{"formula": "RbReF6", "sg": "R-3m", "xc": "r2SCAN meta-GGA", "electron density of states mass [m_e]": 4.3, "effective density of conduction states at 300 K [per cm³]": 2.2e+20, "distance to the next conduction band of its spin [eV]": 4.56, "distance to the conduction bottom of the other spin [eV]": 0.82, "hole mass [m_e]": 26, "hole density of states mass [m_e]": 11}
{"formula": "Rb3TlBr4", "sg": "I4/mmm", "xc": "r2SCAN+rVV10", "electron density of states mass [m_e]": 1.3, "effective density of conduction states at 300 K [per cm³]": 3.6e+19, "distance to the next conduction band [eV]": 0.00, "hole mass [m_e]": 0.71, "hole density of states mass [m_e]": 1.6, "effective density of valence states at 300 K [per cm³]": 4.9e+19}
{"formula": "RbHCl2", "sg": "R-3m", "xc": "r2SCAN+rVV10", "electron density of states mass [m_e]": 0.53, "effective density of conduction states at 300 K [per cm³]": 9.6e+18, "distance to the next conduction band [eV]": 1.60, "hole mass [m_e]": 3.0, "hole density of states mass [m_e]": 13, "effective density of valence states at 300 K [per cm³]": 1.2e+21}
{"formula": "La2Zr2O5S2", "sg": "I4/mmm", "xc": "r2SCAN meta-GGA", "electron density of states mass [m_e]": 1.2, "effective density of conduction states at 300 K [per cm³]": 3.4e+19, "distance to the next conduction band [eV]": 0.25, "hole mass [m_e]": 0.79, "hole density of states mass [m_e]": 2.8, "effective density of valence states at 300 K [per cm³]": 1.2e+20}
{"formula": "C7H10ClN", "sg": "Pca21", "xc": "r2SCAN+rVV10", "electron density of states mass [m_e]": 4.1, "effective density of conduction states at 300 K [per cm³]": 2.1e+20, "distance to the next conduction band [eV]": 0.00, "hole mass [m_e]": 4.3, "hole density of states mass [m_e]": 5.0, "effective density of valence states at 300 K [per cm³]": 2.8e+20}
{"formula": "LiSr3BiO6", "sg": "C2/c", "xc": "r2SCAN meta-GGA", "electron density of states mass [m_e]": 0.52, "effective density of conduction states at 300 K [per cm³]": 9.5e+18, "distance to the next conduction band [eV]": 0.68, "hole mass [m_e]": 2.8, "hole density of states mass [m_e]": 3.2, "effective density of valence states at 300 K [per cm³]": 1.4e+20}
{"formula": "Sr3PaV2O9", "sg": "P1", "xc": "r2SCAN+U", "electron density of states mass [m_e]": 7.3, "effective density of conduction states at 300 K [per cm³]": 5e+20, "distance to the next conduction band of its spin [eV]": 0.00, "distance to the conduction bottom of the other spin [eV]": 0.73, "hole mass [m_e]": 2.9, "hole density of states mass [m_e]": 4.9}
{"formula": "TlPu2F7", "sg": "Cmmm", "xc": "r2SCAN meta-GGA", "electron density of states mass [m_e]": 29, "effective density of conduction states at 300 K [per cm³]": 3.9e+21, "distance to the next conduction band of its spin [eV]": 0.00, "distance to the next valence band of its spin [eV]": 0.03}